Calculated properties

Calculations on HfMoN (Pm) with GGA-PBEsol yield a formation energy of -1.0 eV per atom.

With TPSS, we obtain for CoCu (Fd3̄m) (remark: doubtful: it includes the strain energy of another functional's geometry) a formation energy of 0.1 eV per atom.

With MACE-MPA-0 (machine-learned potential), we obtain for an atomically thin sheet of Ta₃CrSe₈ a formation energy of -0.7 eV per atom.

With rev-vdW-DF2, we obtain for WReS₂Te₂ (P6̄m2) a formation energy of -0.2 eV per atom.

Calculations on HgAg₆Cl₈ (Fm3̄m) with GGA-PBEsol yield a formation energy of -0.5 eV per atom.

Calculations on YIn₂GaO₆ (R3) with GGA-PBE yield a formation energy of -2.1 eV per atom.

With WC, we obtain for TiNbCo₄ (R3̄m) (remark: doubtful: it includes the strain energy of another functional's geometry) a formation energy of -0.3 eV per atom.

Calculations on Er₂NiSiGe (C2/m) with GGA-PBE yield a formation energy of -0.8 eV per atom.

Calculations on Hf₂Mo₂CN₃ (R3̄m) with r²SCAN yield a formation energy of -0.9 eV per atom.

With AM05, we obtain for PtAuSn₆Bi₂ (C2) (remark: doubtful: it includes the strain energy of another functional's geometry) a formation energy of -0.2 eV per atom.

Calculations on RuGa₃ (P4₂/mnm) with r²SCAN yield a formation energy of -0.4 eV per atom.

Calculations on Co3Pd (P-6m2) with RPBE (remark: doubtful: it includes the strain energy of another functional's geometry) yield a formation energy of 0.1 eV per atom.